crystal	space group	case	functional	remark	result
PtNi2Si4(11-20)	No. 166	d_slab = 9.2 Å	HSE06 hybrid DFT	-	E_vac − EF 4.98 eV
SrRuO3	No. 20	Pb_Sr defect (10-fold site), on 1 of 8 sublattice sites	HSE06 hybrid DFT	doubtful: the cells may differ in a second way, such as a distortion that only some of them made, so their differences needn't come from the stated change	substitution energy 4.43 eV
IrRh2Zn(100)	No. 119	d_slab = 3.8 Å	DFT (PBEsol)	-	N(E) within ~0.2 eV of EF 1.186 states/eV per atom
Ta2NbW4	No. 8	neutral Nb_Ta defect (14-fold site), 28-atom supercell	HSE06 hybrid DFT	-	N(E) within ~0.4 eV of EF 0.559 states/eV per atom